RPBE on r²SCAN geometries predicts that Li-for-Ti substitution in amorphous TiSi (averaged over the different sites) (remark: not checked against measurements; a learned potential made the glass; sites were chosen for an easy hop of the host's atom) has an energy gained on bringing a Ti vacancy from far away to a neighbouring site of -0.06 eV and an E_m (hop into adjacent Ti vacancy) of 0.27 eV.

r2SCAN meta-GGA gives Zr on Ti's site in amorphous TiSi (mean over sites) (remark: not checked against measurements; a learned potential made the glass; sites were chosen for an easy hop of the host's atom) an energy gained on bringing a Ti vacancy from far away to a neighbouring site of 0.21 eV, an E_m (hop into adjacent Ti vacancy) of 1.02 eV and a Q − Q_self for the vacancy hop, with Ti as the self-diffusing atom (barrier difference less binding) of -0.16 eV.

r2SCAN meta-GGA predicts that Ge-for-Ti substitution in amorphous Ti42Si8N50 (averaged over the different sites) (remark: not checked against measurements; a learned potential made the glass; some hops don't start from their lowest state; sites were chosen for an easy hop of the host's atom) has an energy gained on bringing a Ti vacancy from far away to a neighbouring site of 0.34 eV.

r2SCAN meta-GGA gives Y-for-Ti substitution in amorphous TiSi (averaged over the different sites) (remark: not checked against measurements; a learned potential made the glass; sites were chosen for an easy hop of the host's atom) an energy gained on bringing a Ti vacancy from far away to a neighbouring site of 0.54 eV.